The (110) surface of orthorhombic CaLa2Pd (Pnma) (9.0 Å thick) was studied in HSE06 (remark: doubtful: it includes the strain energy of another functional's geometry), where its specific surface energy equals 0.9 J m⁻². Within PBEsol, the (101) surface of tetragonal BaRuP (P4/nmm) (11.2 Å thick) is found to have a specific surface energy of 1.0 J m⁻². Within MACE-MPA-0 (machine-learned potential), the (001) surface of tetragonal Ta3Mo (P4/nmm) (13.0 Å thick) is found to have a specific surface energy of 2.9 J m⁻². The (010) surface of orthorhombic TiMnSb (Pnma) (3.8 Å thick) was studied in r2SCAN (remark: doubtful), where its specific surface energy equals 1.1 J m⁻². Within r2SCAN, the (110) surface of pyrite-type GeN2 (Pa-3) (8.3 Å thick) is found to have a specific surface energy of 2.7 J m⁻². Within rMS-RPBEl, the (101) surface of tetragonal Zr2BiO2 (I4/mmm) (3.5 Å thick) (remark: doubtful: it includes the strain energy of another functional's geometry) is found to have a specific surface energy of 1.0 J m⁻². The (110) surface of Ir4CuAl5 (P4/mmm) (8.4 Å film) was studied in HISS (remark: doubtful: it includes the strain energy of another functional's geometry), where its specific surface energy equals 2.1 J m⁻². The (100) surface of WFe2Ni (I-4m2) (7.2 Å film) was studied in SOGGA (remark: doubtful: it includes the strain energy of another functional's geometry), where its specific surface energy equals 3.5 J m⁻². Within HSE06, the (110) surface of tetragonal WFe2Al (P4/mmm) (4.0 Å thick) (remark: doubtful: it includes the strain energy of another functional's geometry) is found to have a specific surface energy of 1.2 J m⁻². Within MACE-MPA-0 (machine-learned potential), the (110) surface of cubic WMo2Cr (F-43m) (6.5 Å thick) is found to have a specific surface energy of 2.9 J m⁻². The (010) surface of monoclinic Ga2Ge2O7 (C2/m) (12.8 Å thick) was studied in PBEsol, where its specific surface energy equals 0.9 J m⁻². Within r2SCAN, the (100) surface of USiS (P4/nmm) (7.4 Å film) (remark: doubtful: it includes the strain energy of another functional's geometry) is found to have a specific surface energy of 1.2 J m⁻². Within HSE06, the (100) surface of monoclinic MgTl2Cl4 (C2/m) (11.6 Å thick) is found to have a specific surface energy of 0.1 J m⁻². The (11-20) surface of rhombohedral CdAl4As4Se (R3m) (8.1 Å thick) was studied in MACE-MPA-0 (machine-learned potential), where its specific surface energy equals 0.5 J m⁻². Within PBEsol, the (100) surface of Ag2GeS3 (Imm2) (7.6 Å film) is found to have a specific surface energy of 0.2 J m⁻². Within r2SCAN, the (110) surface of tetragonal Mg5Ni (P4/mmm) (6.6 Å thick) is found to have a specific surface energy of 0.9 J m⁻². Within PBEsol+D3(BJ), the (110) surface of orthorhombic ordered In0.5Ga0.5As0.5Sb0.5 (P2221) (13.0 Å thick) (remark: doubtful: it includes the strain energy of another functional's geometry) is found to have a specific surface energy of 0.8 J m⁻². Within HSE06, the (100) surface of RbO4Br (Pnma) (14.1 Å film) is found to have a specific surface energy of 0.2 J m⁻². Within r2SCAN, the (110) surface of Ta3V (Fm-3m) (4.5 Å film) is found to have a specific surface energy of 2.5 J m⁻². The (001) surface of tetragonal Ni8Sb (I4/mmm) (3.6 Å thick) was studied in r2SCAN+rVV10 (remark: doubtful: it includes the strain energy of another functional's geometry), where its specific surface energy equals 2.3 J m⁻². Within HSE06, the (10-10) surface of rhombohedral Zr6RuIn (R-3) (11.7 Å thick) (remark: doubtful: it includes the strain energy of another functional's geometry) is found to have a specific surface energy of 1.9 J m⁻². The (10-10) surface of hexagonal YAuIn (P-62m) (19.8 Å thick) was studied in PET-OMAD-S (machine-learned potential), where its specific surface energy equals 1.3 J m⁻². Within r2SCAN+D3(BJ)-ATM, the (10-10) surface of trigonal Zr4CN3 (P-3m1) (13.8 Å thick) is found to have a specific surface energy of 2.6 J m⁻². Within PBEsol, the (110) surface of K2Se5 (C2/m) (12.3 Å film) is found to have a specific surface energy of 0.2 J m⁻². Within PBEsol, the (010) surface of monoclinic SrZnSn2 (P21/m) (9.0 Å thick) (remark: doubtful: the reference from which the result counts may be unsound) is found to have a specific surface energy of 0.6 J m⁻². Within r2SCAN, the (100) surface of CaFeIrP2 (I-4m2) (5.8 Å film) (remark: doubtful: the cells may differ in a second way, such as a distortion that only some of them made, so their differences needn't come from the stated change) is found to have a specific surface energy of 1.5 J m⁻². Within r2SCAN, the (010) surface of monoclinic ordered Cd0.5Hg0.5Se (Cm) (4.3 Å thick) is found to have a specific surface energy of 0.2 J m⁻². The (100) surface of tetragonal ZrNi2Si2 (I4/mmm) (9.3 Å thick) was studied in HSE06 (remark: doubtful: it includes the strain energy of another functional's geometry), where its specific surface energy equals 2.5 J m⁻². The (001) surface of orthorhombic LaCoO3 (Pnma) (10.8 Å thick) was studied in r2SCAN+rVV10 (remark: doubtful: it includes the strain energy of another functional's geometry), where its specific surface energy equals 1.7 J m⁻². Within HSE06, the (10-11) surface of rhombohedral Rb2HfCl6 (R-3) (11.6 Å thick) (remark: doubtful: it includes the strain energy of another functional's geometry) is found to have a specific surface energy of 0.0 J m⁻². Within MS0, the (100) surface of tetragonal CaMgGa2Al (I-4m2) (8.5 Å thick) (remark: doubtful: it includes the strain energy of another functional's geometry) is found to have a specific surface energy of 1.0 J m⁻². Within MACE-MPA-0 (machine-learned potential), the (100) surface of tetragonal HfCo2Ga5 (I4/mmm) (5.9 Å thick) is found to have a specific surface energy of 1.4 J m⁻².